DFT results

Task: estimate the r²SCAN+rVV10 result for IrRuPt8Ni2Si8 (space group Pm, #6) (remark: doubtful: it includes the strain energy of another functional's geometry).
Answer: RuPt4NiSi4–IrPt4NiSi4 mixing energy (Amm2 endmembers as reference) -1.145 meV atom⁻¹